First-principles data

Compound & Space group & Case & Method & Total (electronic + ionic) dielectric constant \\
\hline
Rb2TeCl4I2 & I4/m & at the lattice parameters of Cs2TeCl4I2 & r²SCAN & 7.8 \\